First-principles data

AuNi$_2$La$_2$ in Cmmm, (110) facet, 11.3 Å film by r2SCAN meta-GGA → E$_{surf}$ 1.18 J/m^2
InSc$_2$N$_3$ in Pmmn, (010) facet, 6.8 Å film by WC (remark: doubtful: it includes the strain energy of another functional's geometry) → E$_{surf}$ 1.21 J/m^2
MgHN in Ama2, (110) facet, 5.3 Å film by rev-vdW-DF2 (remark: doubtful: it includes the strain energy of another functional's geometry) → E$_{surf}$ 1.22 J/m^2
Ra2TlTaO6 in Fm-3m, (110) surface, 6.0 Å film by r2SCAN+D3(BJ) (remark: doubtful: it includes the strain energy of another functional's geometry) → E$_{surf}$ 1.29 J/m^2